Computed values

| formula | space group | functional | result |
|---|---|---|---|
| KO12P3U2 | R-3c | r²SCAN+U | nearest-neighbour P–O distance 1.54 Å; nearest-neighbour U–O distance 2.24 Å; nearest-neighbour K–O distance 2.87 Å |
| CaGaIrO6 | P-31c | DFT-r2SCAN | nearest-neighbour Ir–O distance 1.90 Å; nearest-neighbour Ga–O distance 1.97 Å; nearest-neighbour Ca–O distance 2.37 Å |